Calculated properties

atomic boron overlayer on the molybdenum (111) surface, 1.2 nm² cell by r2SCAN+rVV10//rev-vdW-DF2 (remark: the surface itself rearranges) → average formation energy per adsorbate at a coverage of 14.1 nm⁻², relative to gas-phase BH$_3$ and H$_2$ -1.79 eV
an adlayer of MoCp on Si-terminated tetragonal MoSi2(112), 1.65 nm² cell by r2SCAN+rVV10//rev-vdW-DF2 (remark: not checked against measurements; a forced packing, past saturation) → mean formation energy per adsorbate at 4.2 per nm², against Mo(s), CH$_4$(g) and H$_2$(g) 4.90 eV, mean formation energy per adsorbate at 4.8 per nm², against Mo(s), CH$_4$(g) and H$_2$(g) 5.49 eV